Simulation summary

At the PET-OMAD-S (machine-learned potential) level, In incorporated on the Zn sublattice (site 3 of 3) in monoclinic MgZnO2 (C2) (1 in every 9 substituted) shows a substitution energy E_sub of 0.99 eV.
According to GGA-PBE, Pb substituting for In in InGaAsBi (R3m) (1 in 7) (remark: doubtful: it includes the strain energy of another functional's geometry) has a substitution energy E_sub of 0.77 eV.